Computed values

Compound & Symmetry & Case & Theory & Remark & Result \\
\hline
TiO$_{2}$ & P3$_{1}$21, No. 152 & substitutional nitrogen on the oxygen site, 1-in-18 replacement & r²SCAN & - & total magnetic moment per cell 1 μ_B; largest on-site spin moment 0.610 μ_B \\
InGaAlP$_{3}$ & Cm, No. 8 & neutral missing gallium atom, 36-atom host supercell & PBE0 & doubtful & total magnetic moment per cell 3 μ_B \\
β-Si3N4 & P63/m & neutral H interstitial, 42-atom cell & optB88-vdW & doubtful & total magnetic moment per cell 0.440 μ_B; largest on-site spin moment 0.033 μ_B \\
GeSi3O8 & P2/m & neutral Si vacancy (site 1 of 2), 48-atom cell & PW91 & doubtful: the moment doesn't fit the electron count, so bands are partly filled on this k-mesh & total magnetic moment per cell 3.05 μ_B; largest on-site spin moment 0.416 μ_B \\
ordered inverse spinel Zn$_{2}$TiO$_{4}$ & - & substitutional antimony on the titanium site, 1-in-4 replacement & GGA-PBEsol & doubtful: the moment doesn't fit the electron count, so bands are partly filled on this k-mesh & total magnetic moment per cell 0.777 μ_B; largest on-site spin moment 0.277 μ_B \\
wurtzite InN & - & neutral native nitrogen interstitial, 36-atom host supercell & LDA & doubtful: the moment doesn't fit the electron count, so bands are partly filled on this k-mesh & total magnetic moment per cell 1.542 μ_B; largest on-site spin moment 0.653 μ_B \\
MoSeS & P-3m1, No. 164 & substitutional antimony on the selenium site (site 1 of 2), doped with 8.33% antimony & r2SCAN+D3(BJ) & - & total magnetic moment per cell 0.996 μ_B; largest on-site spin moment 0.141 μ_B \\
Ta$_{3}$NbN$_{4}$O$_{4}$ & Cm, No. 8 & substitutional carbon on the nitrogen site (next to 1 Nb and 1 Ta), doped with 12.5% carbon & r²SCAN & - & total magnetic moment per cell 1 μ_B; largest on-site spin moment 0.306 μ_B \\
PbI$_{2}$ & P6$_{3}$mc, No. 186 & neutral missing lead atom (site 1 of 2), 36-atom host supercell & vdW-DF-cx & - & total magnetic moment per cell 0.085 μ_B; largest on-site spin moment 0.007 μ_B \\
Ga$_{2}$Al$_{2}$GeO$_{8}$ & C2/m, No. 12 & substitutional cadmium on the gallium site, 1-in-4 replacement & GGA-PBE & doubtful: the moment doesn't fit the electron count, so bands are partly filled on this k-mesh & total magnetic moment per cell 0.500 μ_B; largest on-site spin moment 0.104 μ_B \\
Sb$_{2}$SSeI$_{2}$ & P2$_{1}$/m, No. 11 & substitutional titanium on the antimony site (3-fold site), 1-in-8 replacement & r2SCAN+rVV10 & - & total magnetic moment per cell 1 μ_B; largest on-site spin moment 0.828 μ_B \\
Mg$_{6}$CrZnO$_{8}$ & P4/mmm, No. 123 & substitutional nitrogen on the oxygen site (next to 4 Mg and 2 Zn), 1-in-16 replacement & HSEsol & - & total magnetic moment per cell 7 μ_B; largest on-site spin moment 2.823 μ_B \\